Simulation summary

tetragonal MgGe₂S₂Se (I4/mmm) by HSE06 → threshold energy for strong absorption (10 per micrometer) 1.542 eV, spectral reflectance at 589 nm 50.98 %, 589 nm refractive index 4.816, absorption index k at 589 nm 2.340, 193 nm refractive index 1.582, absorption index k at 193 nm 1.804
monoclinic PtSn₃S₄Se₂Te₂ (Cm) by rVV10 (remark: doubtful: the gap is so narrow that the bands may be inverted) → effective mass of electrons 0.39 m_0